Calculated properties

According to DFT (PBE), GaAl5(1 0 0) surface [No. 12] (6.0-Å-thick slab) (remark: doubtful: it includes the strain energy of another functional's geometry) has a γ_surf of 0.99 J/m2.
At the DFT (PBE) level, the (0001) surface of WMo3 [R-3m] (5.5 Å film) shows a γ_surf of 3.18 J/m2.
According to r2SCAN meta-GGA, the (10-10) surface of WN [P63mc] (7.6 Å film) (remark: doubtful: it includes the strain energy of another functional's geometry) has a γ_surf of 1.42 J/m2.
According to DFT (PBEsol), Pt3S2Se4(0 1 0) surface [No. 12] (11.1-Å-thick slab) has a γ_surf of 1.24 J/m2.
According to PET-OMat-S (machine-learned potential), the (110) surface of FeCo3B2 [Fmm2] (3.6 Å film) has a γ_surf of 2.53 J/m2.
According to DFT (PBEsol), RhPtAl2(1 1 0) surface [No. 123] (4.4-Å-thick slab) (remark: doubtful: it includes the strain energy of another functional's geometry) has a γ_surf of 1.64 J/m2.
According to DFT (PBEsol), WN2(11-20) surface [No. 194] (7.3-Å-thick slab) has a γ_surf of 3.68 J/m2.
At the rSCAN level, corundum-type Ga2O3(0001) surface (9.0-Å-thick slab) (remark: doubtful: it includes the strain energy of another functional's geometry) shows a γ_surf of 1.50 J/m2.
At the PET-OMat-S+D3(BJ) (machine-learned potential) level, Hg4ZnTe5(11-20) surface [No. 160] (4.5-Å-thick slab) shows a γ_surf of 0.25 J/m2.
At the PET-OMat-S (machine-learned potential) level, TiMoAl6(0 1 0) surface [No. 12] (3.8-Å-thick slab) shows a γ_surf of 1.73 J/m2.
At the PET-OMat-S (machine-learned potential) level, the (11-20) surface of TaAl [R-3m] (4.4 Å film) shows a γ_surf of 1.71 J/m2.
At the DFT-LDA level, Si2P2O(0 1 0) surface [No. 36] (6.4-Å-thick slab) (remark: doubtful: it includes the strain energy of another functional's geometry) shows a γ_surf of 0.40 J/m2.
According to MACE-MPA-0 (machine-learned potential), CdZnS2(11-20) surface [No. 160] (5.9-Å-thick slab) has a γ_surf of 0.37 J/m2.
According to DFT (PBEsol), Ru2CoNi(1 1 0) surface [No. 47] (8.4-Å-thick slab) has a γ_surf of 2.51 J/m2.
At the LAK level, the (010) surface of Ta2O5 [Cmmm] (13.0 Å film) (remark: doubtful: it includes the strain energy of another functional's geometry) shows a γ_surf of 0.75 J/m2.
At the DFT (PBEsol) level, the (010) surface of marcasite-type FeSe2 [Pnnm] (14.5 Å film) (remark: doubtful: it includes the strain energy of another functional's geometry) shows a γ_surf of 1.22 J/m2.
At the PET-MAD-S 1.6 (machine-learned potential) level, m-HfO2(0 1 0) surface (7.7-Å-thick slab) shows a γ_surf of 2.81 J/m2.
At the r2SCAN meta-GGA level, ScAuSi(11-20) surface [No. 187] (8.4-Å-thick slab) shows a γ_surf of 1.62 J/m2.
According to DFT (PBEsol), InGaAlAs3(11-20) surface [No. 156] (4.1-Å-thick slab) has a γ_surf of 0.54 J/m2.
According to DFT (PBEsol), Mg3NiC4(0 1 0) surface [No. 71] (10.8-Å-thick slab) has a γ_surf of 1.28 J/m2.
At the MACE-MPA-0 (machine-learned potential) level, CoFe(0 1 0) surface [No. 65] (6.0-Å-thick slab) shows a γ_surf of 2.29 J/m2.
According to DFT (PBEsol), TaMoN2(10-10) surface [No. 164] (9.9-Å-thick slab) has a γ_surf of 2.28 J/m2.
According to DFT (PBE), Ga5PAs2Sb2(11-20) surface [No. 160] (8.2-Å-thick slab) (remark: doubtful: it includes the strain energy of another functional's geometry) has a γ_surf of 0.41 J/m2.
At the DFT (PBE) level, epsilon-Ag3Sn(1 0 0) surface [No. 59] (7.2-Å-thick slab) (remark: doubtful: it includes the strain energy of another functional's geometry) shows a γ_surf of 0.66 J/m2.